Computed values

Within r²SCAN, glaserite-type Rb1.5Na0.5RuO4 is found to have a volume of 17.9 Å³ per atom.
LiIn2AsTe2 (space group I-4m2) (nonmagnetic calculation) was studied in r²SCAN, where its volume equals 31.5 Å³ per atom.
Within r²SCAN, Mn5Fe5Ga2 (space group C2/m) is found to have a volume of 13.0 Å³ per atom.
Within r2SCAN+rVV10, Sr2GeTe2Se2 (space group P2_1/m) is found to have a volume of 30.7 Å³ per atom.